Formula & Space group & Method & Result \\
\hline
tetragonal Ag$_2$AlBSe$_4$ & I$\bar{4}$, #82 & r2SCAN & hole mass (harmonic mean over directions) 0.772 m_e; shear modulus (Hill average) 17.86 GPa; Young's modulus (Hill average) 49.32 GPa; highest zone-centre vibration of the computed cell 539.4 cm⁻¹; Poisson's ratio (Hill average) 0.381; longitudinal speed of sound in a polycrystal 4.136 km/s \\
monoclinic Cs$_4$KNaAt$_6$ & C2/m, #12 & LDA & hole mass (harmonic mean over directions) 0.853 m_e; energy of mixing from Cs2KAt3 and Cs2NaAt3 in the P-3m1 structure 1.592 meV/atom \\
Cs3SeO4H & P-43m & mBJ & hole mass (harmonic mean over directions) 1.058 m_e \\
rhombohedral MgZn$_6$Se$_7$ & R3m, #160 & r2SCAN & hole mass (harmonic mean over directions) 0.360 m_e \\